Simulation summary

barium calcium oxide BaCa3O4 [Pm-3m] / rigid-ion Morse (force field) / atomic volume 15.5 Å^3/atom
Cd3MgS2Se2 [R3m] / DFT-r2SCAN / directionally averaged hole effective mass (harmonic mean) 0.417 mₑ
RbAsS2 [Cc] / DFT-r2SCAN / minimum first-shell coordination distance d_min of Rb 3.226 Å / longest Rb–neighbour distance in the first coordination sphere 3.667 Å
yttrium scandium indium nitride YSc2InN4 [Pmm2], under biaxial strain of +2% in the (010) plane / DFT-HSE06 / calculated smallest valence-to-conduction band gap at the same k-point 1.725 eV
Mo3S4SeTe [Cm], at 6 GPa / r²SCAN+D3(BJ) / longest Mo–neighbour distance in the first coordination sphere 2.681 Å / volumetric change -9.201 %
Ba4SeTe3 [Pmmm] / DFT-PBEsol / directionally averaged hole effective mass (harmonic mean) 0.400 mₑ / Voigt–Reuss–Hill shear modulus 18.87 GPa / Young's modulus E in the Hill approximation 47.70 GPa / Hill-averaged Poisson ratio 0.264 / vL (polycrystal) 3.356 km s⁻¹
A15 Nb3Si [Pm-3n], +1% uniaxial strain along [110] / TPSS / near-Fermi-level density of states (DOS, window half-width ≈ 0.2 eV) 1.372 states/eV per atom / E_strain 1.009 meV/atom / tension-positive uniaxial stress 1.993 GPa
AlTiCeLaO6 [R3] / DFT (LDA) / calculated bandgap 0.00 eV
Ga2InAlSb3As [Cm] / MACE-MPA-0 (machine-learned potential) / bulk elastic modulus 48 GPa
Cd3Sn2STe4 [R3m] / DFT-HSE06 / calculated smallest valence-to-conduction band gap at the same k-point 1.576 eV
AlGa3P2Sb2 [P3m1], -2% [11-20] uniaxial strain / PET-OMat-S (machine-learned potential) (remark: without LO-TO splitting) / highest Γ-point phonon frequency 400 cm⁻¹
Ba3CaTe4 [Cmmm], +1% biaxial strain in the (001) plane / optB88-vdW / E_strain 1.632 meV/atom / avg. in-plane stress (+ = tension) 0.630 GPa